Q: What does r²SCAN give for Na13Nb4O17 (P-1)?
A: The mean atomic volume is 12 Å^3/atom.

Task: estimate the r²SCAN+rVV10 result for SiOS3 (P1, triclinic).
Answer: mean atomic volume 24 Å^3/atom

Task: estimate the r²SCAN+rVV10 result for TiNiF8 (Cmm2, orthorhombic) (nonmagnetic calculation).
Answer: mean atomic volume 11 Å^3/atom

Task: estimate the r²SCAN+rVV10 result for K7BiTe2 (Immm).
Answer: mean atomic volume 42 Å^3/atom

Q: What does r²SCANh give for ZnCd7Cu16Si8Te8S24 (Cm, monoclinic) (nonmagnetic calculation)?
A: The mean atomic volume is 21 Å^3/atom.

Q: What does r²SCAN+rVV10 give for GeNb2MoS6 (P63/mcm, hexagonal)?
A: The mean atomic volume is 19 Å^3/atom.

Task: estimate the r²SCAN result for Hf11NiO24 (P2, monoclinic).
Answer: mean atomic volume 12 Å^3/atom

Task: estimate the r²SCAN+U result for MnFeRhSb2P6O24 (R3, rhombohedral).
Answer: mean atomic volume 13 Å^3/atom

Task: estimate the r²SCAN+rVV10 result for Zr6ZnSb (Fm-3m).
Answer: mean atomic volume 21 Å^3/atom

Task: estimate the r²SCAN+rVV10 result for Bi10Se3 (R-3m).
Answer: mean atomic volume 33 Å^3/atom

Task: estimate the SCAN result for NaTaW3O12 (C2/c).
Answer: mean atomic volume 16 Å^3/atom

Q: What does r²SCAN give for W3NaC2N2 (P63/mmc, hexagonal)?
A: The mean atomic volume is 11 Å^3/atom.

Task: estimate the r²SCAN result for Nb2AuC (P63/mmc).
Answer: mean atomic volume 15 Å^3/atom

Task: estimate the r²SCAN result for SnGe2 (Imm2, orthorhombic).
Answer: mean atomic volume 27 Å^3/atom

Q: What does HSE06 give for V4Ta2O9 (P-3c1, trigonal)?
A: The mean atomic volume is 11 Å^3/atom.

Task: estimate the r²SCAN result for AlBeF5 (Pnma, orthorhombic).
Answer: mean atomic volume 11 Å^3/atom